Calculated properties

Q: What does DFT (r2SCAN) give for CaPdAg4 (F-43m, cubic) ((111) in-plane biaxial strain of -1%)?
A: The lattice constant a is 7.697 Å, the density is 8.421 g/cm³, the mean distance to the nearest neighbour is 2.860 Å, the shortest distance from Ca to its first shell of neighbours is 3.171 Å, the longest distance from Ca to its first shell of neighbours is 3.373 Å and the strain normal to the (111) plane is 0.937 %.

Task: estimate the HISS result for NiZn3 (I4/mmm, tetragonal).
Answer: calculated band gap 0.0 eV

Q: What does DFT (r2SCAN) give for In5B2Sb7 (I-4m2, tetragonal)?
A: The density is 5.753 g/cm³, the mean distance to the nearest neighbour is 2.647 Å, the lattice constant a is 4.323 Å, the lattice constant c is 44.72 Å and the mean distance from the B site to its 4 nearest neighbours is 2.469 Å.

Task: estimate the r2SCAN+SOC result for Zn3Cd2In2S8 (F222, orthorhombic) ((001) in-plane biaxial strain of -1.2%).
Answer: calculated smallest direct gap 1.743 eV

Task: estimate the DFT (r2SCAN) result for CrFePt2 (I-4m2, tetragonal).
Answer: volume 14 Å³ per atom

Q: What does DFT (r2SCAN) give for Ag2Cu (P63/mmc, hexagonal) (at the lattice parameters of Pt2Cu)?
A: The density of states within about 0.2 eV of the Fermi level is 0.249 states/eV per atom, the Drude plasma energy (mean over directions) is 9.167 eV, the Drude plasma energy (in the basal plane) is 9.223 eV, the Drude plasma energy (along c) is 9.054 eV, the resistivity times mean free path, ρλ (mean over directions) is 7.932 10⁻¹⁶ Ω m² and the resistivity times mean free path, ρλ (in the basal plane) is 7.730 10⁻¹⁶ Ω m².

Q: What does DFT-PBEsol give for BiSb3Si2O10 (P1, triclinic)?
A: The mean electronic relative permittivity is 4.857 and the long-wavelength refractive index (mean over directions) is 2.204.

Task: estimate the DFT-PBEsol result for Mg2SeS (P4/nmm) (4 + 4 superlattice).
Answer: volume 19 Å³ per atom

Q: What does SevenNet-l3i5 (machine-learned potential) give for ZrGeSb (P4/nmm, tetragonal) (uniaxial strain ε = -1% along [001])?
A: The volume is 21 Å³ per atom.

Q: What does DFT-PBEsol give for HfPb (Cmcm, orthorhombic)?
A: The density of states within about 0.2 eV of the Fermi level is 0.617 states/eV per atom and the mean Fermi velocity is 3.367 10⁵ m/s.

Q: What does hybrid DFT (HSE06) give for CsRbNa2Zr2O6 (Amm2)?
A: The elastic Debye temperature is 280.4 K.

Task: estimate the DFT-PBEsol result for InGaSTe (Pmn21, orthorhombic).
Answer: hole mass (harmonic mean over directions) 0.514 m_e, shear modulus (Hill average) 19.15 GPa, Young's modulus (Hill average) 46.80 GPa, highest zone-centre vibration of the computed cell 329.7 cm⁻¹, Poisson's ratio (Hill average) 0.222 and longitudinal speed of sound in a polycrystal 3.114 km/s